SiO₂/Si(001), Si dangling bond (backed by three Si, a model of the Pb1 centre) with added NH2 (charge 0; 0.6 Å into the amorphous SiO2 from the interface; nearest its centre are N at 0.3 Å, H at 1.1 Å and H at 1.1 Å) in a stack
functional: PBEsol on HSE06 geometries
remark: atoms' shifts narrowly missed their lab check; one small model of the interface
initial-state Si 2p XPS shift produced by the defect at a single atomic site 1.5 Å from its center: 0.16 eV
initial-state O 1s XPS shift produced by the defect at a single atomic site 2.9 Å from its center: 0.06 eV
initial-state O 1s XPS shift produced by the defect at a single atomic site 3.1 Å from its center: 0.17 eV
initial-state Si 2p XPS shift produced by the defect at a single atomic site 3.2 Å from its center: -0.14 eV
defect-induced O 1s BE shift without final-state effects (one atom 3.3 Å from the defect center, lower signed value of the 2 site types there): -0.06 eV
defect-induced ΔEB(O 1s) (initial state, averaged over 2 atoms 3.3 Å from the defect center, higher of 2 distinct values there): 0.09 eV